amorphous Ga-Zn oxide (Ga:Zn = 1:1), O atom (neighbours Ga at 1.75 Å (which has 3 O), Zn at 1.89 Å (4 O), Zn at 1.91 Å (4 O); 3.47 Å from the defect) at an O vacancy (charge +2; the missing O was bonded to 2 Ga and 1 Zn; nearest metals Zn at 2.0 Å, Ga at 2.2 Å, Ga at 2.9 Å, Zn at 3.3 Å and Ga at 3.5 Å) by HSE06 on r2SCAN geometries (remark: such values missed their lab check; a learned potential made the glass; the sign means little, as η is near 1) => quadrupole coupling C_Q of ¹⁷O -5.42 MHz, field-gradient asymmetry η 1
amorphous 3:2:1 indium-gallium-zinc oxide, O atom (bonded to 1 In, 1 Ga and 1 Zn; 3.17 Å from the defect) at an O vacancy (charge 0; the missing O was bonded to 1 In, 1 Ga and 1 Zn; nearest metals Zn at 1.5 Å, Ga at 1.7 Å, In at 2.5 Å, In at 3.1 Å and Ga at 3.4 Å) by LAK on r2SCAN geometries (remark: such values missed their lab check; a learned potential made the glass) => quadrupole coupling C_Q of ¹⁷O 4.44 MHz